Calculated properties

CuAl2-type In₂Cu (I4/mcm) ([001], [100] shear strain component = +1.5%) was studied in HISS, where its electronic density of states near the Fermi level (within about 0.2 eV) equals 0.257 states/eV per atom, its total energy per atom referenced to zero strain equals 0.782 meV per atom and its τ_shear equals 0.634 GPa.
Within DD-r2SCANH, ordered Mg₀.₂₅Cd₀.₇₅Te (P3m1) is found to have a calculated bandgap of 2.29 eV.
Within WC, ordered Mg₀.₄Cd₀.₆Se₀.₄S₀.₆ (Cm) is found to have a direction-averaged hole mass m_h (harmonic mean) of 0.388 m₀.
Within HSE12s, KCuSe (Cmcm) (remark: without LO-TO splitting) is found to have an ω_max(Γ) of 303 1/cm.